With r2SCAN meta-GGA, we obtain for LaRh2Ge2 (I4/mmm) a ρ(300 K) of 22.1 uOhm cm.